Simulation summary

| Crystal | Space group | Functional | Result |
|---|---|---|---|
| Ta2SiGe | Immm | r²SCAN | DOS near EF (about ±0.2 eV) 0.439 states/eV per atom; mean Fermi speed 7.199 10⁵ m/s |
| BaSr2Sn3O9 | P4/mmm, tetragonal | GGA-PBEsol | computed energy band gap 1.10 eV |